At the r²SCAN+rVV10 level, a Cl atom (in Cl2Mo; bonded to Mo; Cl-Mo 2.24 Å) of the adsorbed product of the step O-H* + (O)2MoCl3* → (O)3MoCl2* + HCl (earlier: MoCl5 binds at O-H and loses Cl as HCl, then the grafted group loses Cl as HCl to another O-H) on am-SiO2 with a surface OH concentration of 4.1 per nm² (θ = 0.69 nm⁻²) (remark: one small patch, and a learned potential made the glass; the surface is metastable, as it has a lower form; the product may have lower forms) shows a vertical offset Δz from the highest non-H atom of the pre-adsorption surface of 2.0 Å.
According to r²SCAN+rVV10, an O atom (bonded to C, and to Hf of the surface; O-C 1.27 Å, O-surface Hf 2.17 Å) of intact adsorbed W(CO)6 on bare, unpassivated (-111) surface of the monoclinic polymorph of HfO2 (θ = 0.76 nm⁻²) has a vertical offset Δz from the highest non-H atom of the pre-adsorption surface of 1.2 Å.
At the r²SCAN+rVV10 level, an F atom (bonded to C; F-C 1.33 Å) of intact adsorbed octafluorocyclobutane on pristine AlN(10-10) (θ = 1.08 nm⁻²) shows a vertical offset Δz from the highest non-H atom of the pre-adsorption surface of 2.3 Å.